DFT results

Task: estimate the GW (G₀W₀@HSE06) result for Ag2Bi2S3Se (C2).
Answer: computed band gap 1.22 eV

Task: estimate the v2-sregTM result for AgBSe2 (Cc, no. 9) (at a pressure of 2 GPa).
Answer: computed E_g (direct) 1.185 eV

Task: estimate the OFR2 result for titanium vanadium aluminum carbide (Ti3VAl2C2) (P3m1, no. 156).
Answer: density of electronic states g(E) within roughly 0.2 eV on either side of the Fermi level 0.424 states/eV per atom

Q: What does r2SCAN meta-GGA give for CaScPt2Ga2 (P-3m1) (on the lattice of SrScPt2Ga2)?
A: The (ρλ)_c is 23.91 10⁻¹⁶ Ω m².

Q: What does MACE-MPA-0 (machine-learned potential) give for zirconium cobalt germanide (ZrCoGe) (P4/nmm, no. 129)?
A: The K_0 is 152 GPa.

Task: estimate the r2SCAN meta-GGA result for magnesium zinc oxide (Mg2ZnO3) (Cc, no. 9) (-1.2% isotropic strain within the (001) plane) (remark: without LO-TO splitting).
Answer: maximum zone-center phonon frequency (no LO-TO splitting) 567 cm^-1

Task: estimate the HSE06 hybrid DFT result for titanium niobium carbide (Ti7NbC4) (R3m, no. 160).
Answer: C33 336.9 GPa, C44 66.68 GPa, VRH Poisson's ratio 0.298, longitudinal sound speed in the polycrystalline material 7.203 km/s, S-wave velocity of the polycrystalline material 3.863 km/s and Debye temperature from elastic constants 542.3 K

Q: What does DFT-LDA give for spinel magnesium indium oxide (remark: doubtful: it includes the strain energy of another functional's geometry)?
A: The formation enthalpy is -2.18 eV per atom.